DFT results

Q: What does r2SCAN+rVV10 give for the etch step (*O)3SiF + HF(g) + H2O(g) → (*O)2SiF2 + *OH + H2O(g) (HF breaking the Si-O back bond, with H2O as the proton's relay; biaxially strained by -2%) on hydroxylated α-cristobalite SiO₂(101) (4.9 OH/nm², single silanols) (1.57 nm² slab model)?
A: The calculated gap between the highest occupied and lowest unoccupied levels of the thin slab before reaction, including surface states is 6.76 eV and the calculated electronic band gap of the thin slab model at the end of the step, including surface states, with any evolved gas removed is 6.50 eV.